Q: What does TASK give for extra H atom at an interstitial site near the amorphous Hf₀.₅Zr₀.₅O₂/amorphous SiO₂ interface (amorphous Hf₀.₅Zr₀.₅O₂ layer, 0.1 Å away from interface 1, bonded to 1 oxygen when the charge is +1 and to 1 hafnium when it is -1) (remark: one site in one model; a metastable level in HSE06; its depth differs with its charge; the same calculation in HSE06 missed its lab check)?
A: The transition level above valence band of amorphous Hf0.5Zr0.5O2 (+1/0) is 4.92 eV.